Calculated properties

crystal, system, functional, remark, result
Al2O3 in non-crystalline form, "reaction Al-O + NH3 → Al-NH2 + H-O of one molecule with one Al-O bond, at one 1.91 Å bond picked as typical, with the attacked Al bonded to 5 O, and the leaving O to 4 Al at angles of 91°, 92° and 156° to the bond", transition-state theory on r²SCAN+rVV10, "not checked against measurements; a learned potential made the glass; other bonds change too; may be several orders of magnitude too high; the search is unsure in glasses with a metal; rough, as the saddle's unstable mode wasn't resolved; the attacked bond doesn't fully break; no tunnelling or back reaction", "base-10 logarithm of the per-bond reaction rate in s⁻¹ under equilibrium with the gas phase (p = 1 bar, T = 25 °C) -36.8"
"Al–Y co-doped polar o-phase ZrO2 (Pca2_1) with Al on 6.25% and Y on 6.25% of cation sites, compensated by vacancies on 3.12% of O sites", "stress-free, one quasi-random Zr28Al2Y2O62 cell, single domain, axis 1 the long one and 3 along the polarization as counted from fluorite", r2SCAN, not checked against measurements; a more distorted form of the stress-free polar phase is lower, C11 284 GPa; C22 359 GPa; C33 345 GPa; C23 121 GPa; C13 91 GPa; C12 120 GPa
an adlayer of NO on Si-terminated Mo3Si(110), 1.35 nm² cell, rev-vdW-DF2, not checked against measurements, "ΔE_ads per adsorbate (mean, 0.7 nm^-2, negative = exothermic) -2.35 eV; ΔE_ads per adsorbate (mean, 3.0 nm^-2, negative = exothermic) -2.34 eV; ΔE_ads per adsorbate (mean, 5.9 nm^-2, negative = exothermic) -2.30 eV; ΔE_ads per adsorbate (mean, 8.9 nm^-2, negative = exothermic) -2.19 eV"
amorphous InGaZnO4 (cooled at 270 K/ps), "O atom (bonded to 1 In, 1 Ga and 2 Zn; 3.71 Å from the defect) at an O vacancy holding one H (charge -1; as H on metal; the missing O was bonded to 2 In and 1 Ga; nearest metals In at 1.8 Å, Ga at 2.1 Å, In at 2.4 Å, In at 3.5 Å and Ga at 3.5 Å)", LAK on r²SCAN geometries, "such values missed their lab check; a learned potential made the glass; it may ionize in a larger cell; metals trap two of the electrons, and in HSE06 such forms are almost never as stable as charge +1; the sign means little, as η is near 1", C_Q (e²qQ/h) of ¹⁷O -2.35 MHz